crystal & case & theory & remark & result \\
\hline
dried a-SiO2 slab with a free OH coverage of 1.4 nm⁻² and strained Si exposed at the surface & O atom (in C3H9HfO3; bonded to C and Hf; accepting an H bond from O; one of 2 alike) of reacted Hf(OMe)4 (split into C3H9HfO3 (on O and Si) and CH3O (on Si)), adsorption density 0.69 nm⁻² & r2SCAN ΔSCF on r2SCAN+rVV10 geometries & its lab check passed, but had no case like this; one small patch, and a learned potential made the glass; the surface is metastable, as it has a lower form; other products may be lower & O 1s binding energy (referenced to the vacuum level of the adsorbate-free surface, calibrated to one measured line) 536.57 eV; O 1s chemical shift referenced to the substrate's own O 1s line -1.60 eV; O 1s core-level shift excluding final-state screening, relative to the same line of the substrate -1.04 eV; final-state component of the O 1s CLS (referenced to the substrate line) -0.56 eV \\
clean (0001) face of Al2O3 in the alpha phase & surface O atom (bonded to 3 Al, and to Si of the adsorbate; 0.1 Å above the adsorbate-free surface's top heavy atom; one of 3 alike) beside reacted Si2Cl6 (split into Cl5Si2 (on Al and O) and Cl (on Al)), adsorption density 0.73 nm⁻² & PBEsol ΔSCF on r2SCAN+rVV10 geometries & its lab check passed, but had no case like this; other products may be lower & O 1s binding energy (referenced to the vacuum level of the adsorbate-free surface, calibrated to one measured line) 536.82 eV; O 1s chemical shift referenced to the substrate's own O 1s line 1.36 eV \\
hydroxylated m-HfO2(-111) slab with 2.3 singly coordinated and 2.3 bridge-bonded OH groups per nm² of surface & surface O atom (bonded to 3 Hf, and to Hf of the adsorbate; 1.0 Å below the adsorbate-free surface's top heavy atom) beside the adsorbed product of the step O-H* + O-Hf(OMe)3* → (O)2Hf(OMe)2* + MeOH (earlier: Hf(OMe)4 monomer binds at O-H and loses OMe as MeOH), adsorption density 0.76 nm⁻² & HSE06 ΔSCF on r2SCAN+rVV10 geometries & its lab check passed, but had no case like this; the product may have lower forms & O 1s binding energy (referenced to the vacuum level of the adsorbate-free surface, calibrated to one measured line) 535.44 eV; O 1s chemical shift referenced to the substrate's own O 1s line 0.24 eV \\